Calculated properties

Formula; Space group; System; Method; Remark; Result
tetragonal ThAsS(100); P4/nmm, tetragonal; 7.9 Å thin film; HSEsol; -; calculated electronic band gap 0.76 eV
orthorhombic AlCoLa; Pbcm, orthorhombic; Rh incorporated on the Co sublattice, substitution level 1/8; HSE06; doubtful: it relaxed to a cell whose proportions differ from the given one's by over 8%; substitution energy -2.32 eV
rhombohedral WSi₄C₅; R3m, rhombohedral; Nb incorporated on the W sublattice, substitution level 1/4; r²SCAN; -; density of electronic states g(E) within roughly 0.4 eV on either side of the Fermi level 0.195 states/eV per atom
orthorhombic PdRb₂O₂; Immm, orthorhombic; N incorporated on the O sublattice, substitution level 1/14; r2SCAN+D3(BJ)-ATM; -; "total magnetic moment per cell 1 μ_B; maximum local spin moment 0.525 μ_B"